Computed values

[BLYP] TiTaSi4 in Amm2, (010) surface, 7.1 Å film (remark: doubtful: it includes the strain energy of another functional's geometry): surface energy per unit area = 1.12 J m-2